Computed values

Task: estimate the EAM (force field) result for Ni2Cu3 (C2/m).
Answer: bulk modulus 130 GPa

Task: estimate the DFT (PBEsol) result for Rb2PbCd2Te4 (C2/m, No. 12).
Answer: formation energy -0.64 eV/atom